Relaxed structures from a DFT study of Rh on Ga's site in GaN (P63mc)

They can include metastable forms, forms that only their symmetry keeps from distorting, and reference structures, such as a clean host or a free molecule. Many lattices were held, and may come from another functional. Learned potentials proposed many of the starting structures, and made any amorphous part.

A supercell with the defect (77 Ga, 78 N and 1 Rh atoms, charge +2), relaxed in r2SCAN:
156
Lattice="11.1438 -2.7574 5.1846 -1.592 -8.2721 10.3692 6.3679 -5.5148 -10.3692" pbc="T T T"
N 7.958 -6.438 -8.418
Ga 6.371 -7.357 -7.777
N 6.368 -7.353 -5.826
N 9.551 -7.353 -5.825
N 12.733 -7.353 -5.821
N 4.783 -4.597 -5.822
Ga 6.369 -9.191 -5.183
Ga 4.779 -6.447 -5.177
Ga 7.96 -6.436 -5.185
Ga 11.136 -6.439 -5.19
N 6.369 -9.191 -3.231
N 9.553 -9.194 -3.233
N 12.741 -9.186 -3.234
N 15.912 -9.186 -3.235
N 4.775 -6.431 -3.23
N 7.958 -6.432 -3.233
N 11.139 -6.436 -3.233
N 3.185 -3.669 -3.246
N 6.371 -3.675 -3.229
Ga 4.781 -10.111 -2.6
Ga 7.96 -10.109 -2.59
Ga 11.137 -10.114 -2.589
Ga 14.328 -10.116 -2.586
Ga 6.367 -7.353 -2.593
Ga 9.534 -7.363 -2.59
Ga 12.681 -7.382 -2.568
Ga 15.972 -7.383 -2.569
Ga 4.779 -4.594 -2.592
Ga 7.955 -4.6 -2.588
N 6.369 -12.871 -0.642
N 4.779 -10.113 -0.635
N 7.959 -10.111 -0.638
N 11.143 -10.11 -0.638
N 14.328 -10.109 -0.637
N 6.367 -7.353 -0.64
N 9.551 -7.352 -0.64
N 12.73 -7.355 -0.636
N 3.183 -7.35 -0.635
N 4.773 -4.595 -0.642
N 7.959 -4.596 -0.64
N 11.138 -4.599 -0.636
N 3.184 -1.838 -0.644
Ga 4.785 -11.954 -0.006
Ga 11.142 -11.951 -0.002
Ga 14.329 -11.95 -0.001
Ga 7.961 -11.95 -0.004
Ga 6.374 -9.188 -0.006
Ga 9.55 -9.191 0
Ga 12.733 -9.206 0.007
Ga 14.328 -6.483 0.006
Ga 4.782 -6.43 -0.007
Ga 7.957 -6.435 0.001
Ga 11.132 -6.441 0.016
Ga 3.185 -3.675 -0.001
Ga 6.366 -3.677 -0.002
Ga 9.537 -3.672 0.008
Ga 1.594 -0.921 0
N 4.773 -6.443 1.949
N 9.549 -14.707 1.955
N 4.779 -11.953 1.952
N 7.959 -11.948 1.952
N 11.141 -11.946 1.957
N 14.331 -11.947 1.958
N 3.18 -9.196 1.955
N 6.359 -9.189 1.95
N 9.548 -9.189 1.954
N 12.735 -9.188 1.956
N 1.591 -6.43 1.951
N 7.957 -6.436 1.953
N 11.142 -6.434 1.957
N 3.184 -3.678 1.951
N 6.367 -3.681 1.951
N 9.553 -3.679 1.956
Ga 6.383 -12.88 2.593
Ga 9.549 -12.87 2.582
Ga 12.736 -12.867 2.563
Ga 4.826 -10.143 2.616
Ga 7.965 -10.112 2.591
Ga 11.141 -10.105 2.584
Ga 14.328 -10.105 2.585
Ga 6.372 -7.35 2.597
Ga 9.548 -7.351 2.595
Ga 12.733 -7.35 2.593
Ga 3.182 -7.293 2.616
Ga 1.59 -4.577 2.594
Ga 4.774 -4.59 2.591
Ga 7.958 -4.598 2.592
Ga 11.142 -4.598 2.594
Ga 3.183 -1.84 2.591
Ga 6.363 -1.844 2.582
N 14.331 -15.625 4.55
N 6.369 -12.868 4.545
N 9.55 -12.87 4.548
N 12.736 -12.867 4.544
N 1.592 -10.11 4.497
N 4.782 -10.114 4.548
N 7.96 -10.111 4.544
N 11.145 -10.107 4.549
N 6.368 -7.353 4.546
N 9.552 -7.353 4.547
N 12.738 -7.351 4.543
N 3.184 -7.346 4.548
N 1.592 -4.596 4.544
N 4.776 -4.595 4.544
N 7.96 -4.596 4.546
N 11.146 -4.594 4.543
Ga 12.736 -14.715 5.118
Ga 11.137 -11.944 5.119
Ga 14.337 -11.944 5.118
Ga 4.787 -11.955 5.198
Ga 7.957 -11.946 5.179
Ga 3.226 -9.166 5.19
Ga 6.381 -9.184 5.192
Ga 9.547 -9.187 5.181
Ga 12.736 -9.182 5.178
Ga 1.592 -6.422 5.199
Ga 4.788 -6.426 5.191
Ga 7.961 -6.433 5.185
Ga 11.144 -6.433 5.181
Ga 3.184 -3.676 5.184
Ga 6.369 -3.684 5.178
Ga 9.552 -3.684 5.177
N 12.734 -14.695 7.141
N 11.149 -11.954 7.14
N 7.968 -11.946 7.135
N 3.18 -9.194 7.123
N 6.369 -9.192 7.14
N 9.552 -9.2 7.136
N 1.593 -6.434 7.141
N 4.779 -6.434 7.139
N 7.958 -6.434 7.138
N 11.14 -6.433 7.134
Rh 12.736 -12.865 7.729
Ga 9.499 -12.901 7.802
Ga 1.594 -10.109 7.781
Ga 4.778 -10.111 7.78
Ga 7.955 -10.108 7.785
Ga 11.144 -10.049 7.802
Ga 0.004 -7.352 7.777
Ga 6.369 -7.353 7.783
Ga 3.185 -7.349 7.779
Ga 9.549 -7.346 7.778
N 4.773 -10.11 9.729
N 7.96 -10.111 9.734
N 11.145 -10.104 9.733
N 3.184 -7.356 9.728
N 6.368 -7.353 9.736
N 9.553 -7.352 9.729
Ga 11.101 -11.925 10.375
Ga 3.183 -9.192 10.37
Ga 6.364 -9.191 10.368
Ga 9.541 -9.183 10.376
N 11.151 -11.953 12.308
N 6.367 -9.196 12.327
N 9.554 -9.194 12.326
Ga 7.962 -10.114 12.955

A supercell with the defect (78 Ga, 78 N and 1 Rh atoms, charge -1), relaxed in r2SCAN:
157
Lattice="11.1438 -2.7574 5.1846 -1.592 -8.2721 10.3692 6.3679 -5.5148 -10.3692" pbc="T T T"
N 7.851 -6.494 -8.247
Ga 6.268 -7.409 -7.662
N 9.549 -7.351 -5.83
N 12.732 -7.356 -5.811
N 4.784 -4.601 -5.823
N 6.337 -7.375 -5.745
Ga 9.542 -9.185 -5.185
Ga 7.954 -6.438 -5.189
Ga 11.137 -6.433 -5.194
Ga 6.37 -9.218 -5.146
Ga 4.764 -6.423 -5.147
N 3.182 -3.701 -3.272
N 6.373 -9.207 -3.205
N 9.557 -9.18 -3.235
N 12.725 -9.186 -3.231
N 15.886 -9.199 -3.213
N 4.777 -6.432 -3.209
N 7.959 -6.437 -3.232
N 11.143 -6.432 -3.244
N 6.367 -3.675 -3.227
Ga 4.779 -10.125 -2.57
Ga 7.975 -10.118 -2.576
Ga 11.138 -10.107 -2.589
Ga 14.296 -10.116 -2.577
Ga 6.37 -7.361 -2.589
Ga 15.915 -7.356 -2.584
Ga 9.554 -7.348 -2.592
Ga 12.73 -7.348 -2.599
Ga 4.769 -4.584 -2.573
Ga 7.954 -4.599 -2.589
N 6.349 -12.349 -0.774
N 3.659 -2.125 -0.793
N 12.743 -7.337 -0.652
N 11.142 -4.592 -0.667
N 11.183 -10.07 -0.637
N 14.334 -10.102 -0.628
N 4.727 -10.043 -0.627
N 8.033 -10.019 -0.632
N 6.39 -7.373 -0.639
N 3.17 -7.336 -0.634
N 9.578 -7.318 -0.64
N 4.82 -4.675 -0.631
N 7.972 -4.602 -0.639
Ga 4.737 -11.891 0.005
Ga 11.228 -11.904 0.004
Ga 14.361 -11.938 0.015
Ga 6.378 -9.21 -0.014
Ga 12.756 -9.163 0.008
Ga 9.601 -9.142 0.008
Ga 4.799 -6.474 -0.002
Ga 7.967 -6.436 -0.003
Ga 11.162 -6.411 0.001
Ga 14.336 -6.43 -0.018
Ga 3.225 -3.738 -0.002
Ga 6.373 -3.679 -0.014
Ga 9.559 -3.68 -0.003
Ga 8.039 -11.825 0.055
Ga 1.182 -1.145 0.247
N 6.372 -9.198 1.946
N 1.591 -6.428 1.946
N 4.781 -6.441 1.95
N 6.362 -3.676 1.947
N 9.58 -14.71 1.996
N 4.762 -11.952 1.959
N 7.97 -11.931 1.998
N 11.162 -11.939 1.96
N 14.337 -11.941 1.962
N 3.18 -9.187 1.953
N 9.562 -9.187 1.962
N 12.739 -9.183 1.96
N 7.959 -6.439 1.952
N 11.14 -6.434 1.955
N 3.175 -3.685 1.954
N 9.54 -3.681 1.954
Ga 6.36 -12.867 2.584
Ga 9.565 -12.862 2.591
Ga 12.748 -12.864 2.598
Ga 4.778 -10.11 2.583
Ga 7.963 -10.094 2.609
Ga 11.151 -10.104 2.598
Ga 14.329 -10.105 2.602
Ga 6.367 -7.361 2.586
Ga 9.552 -7.35 2.592
Ga 3.186 -7.348 2.578
Ga 12.74 -7.338 2.591
Ga 1.586 -4.591 2.594
Ga 4.772 -4.598 2.584
Ga 7.947 -4.6 2.583
Ga 11.146 -4.588 2.593
Ga 3.183 -1.841 2.576
Ga 6.391 -1.847 2.61
N 6.36 -12.874 4.544
N 9.55 -12.866 4.546
N 12.726 -12.866 4.55
N 1.604 -10.107 4.525
N 4.787 -10.119 4.527
N 6.358 -7.365 4.537
N 9.502 -7.405 4.543
N 12.717 -7.35 4.549
N 3.197 -7.347 4.516
N 10.9 -4.725 4.544
N 1.589 -4.582 4.536
N 4.752 -4.595 4.535
N 7.881 -4.612 4.538
N 14.308 -15.635 4.554
N 7.945 -10.123 4.555
N 11.139 -10.114 4.55
Ga 12.725 -14.702 5.187
Ga 7.949 -11.96 5.177
Ga 11.137 -11.952 5.184
Ga 4.777 -11.948 5.19
Ga 14.301 -11.92 5.189
Ga 3.202 -9.185 5.151
Ga 6.361 -9.195 5.191
Ga 9.532 -9.224 5.188
Ga 12.729 -9.185 5.182
Ga 11.079 -6.528 5.199
Ga 1.615 -6.424 5.157
Ga 4.776 -6.433 5.177
Ga 7.936 -6.446 5.185
Ga 6.324 -3.677 5.19
Ga 9.425 -3.679 5.202
N 12.735 -14.707 7.137
N 7.952 -11.955 7.128
N 11.142 -11.95 7.132
N 3.235 -9.177 7.072
N 6.378 -9.19 7.136
N 9.549 -9.204 7.135
N 1.633 -6.403 7.079
N 4.801 -6.419 7.119
N 7.96 -6.434 7.138
N 11.121 -6.453 7.15
Ga 1.633 -10.113 7.721
Ga 0.021 -7.32 7.73
Ga 9.544 -12.869 7.762
Ga 12.736 -12.867 7.768
Ga 4.777 -10.104 7.788
Ga 7.957 -10.121 7.773
Ga 11.147 -10.111 7.766
Ga 6.368 -7.355 7.781
Ga 9.534 -7.374 7.786
Ga 3.198 -7.349 7.76
Rh 1.242 -8.492 9.571
N 4.912 -10.112 9.734
N 8.003 -10.122 9.718
N 11.166 -10.103 9.709
N 9.565 -7.355 9.73
N 3.339 -7.275 9.699
N 6.428 -7.342 9.733
Ga 11.142 -11.949 10.331
Ga 3.351 -9.201 10.422
Ga 6.445 -9.18 10.379
Ga 9.572 -9.196 10.356
N 11.11 -11.967 12.25
N 6.383 -9.187 12.335
N 9.534 -9.185 12.287
Ga 7.976 -10.116 12.964
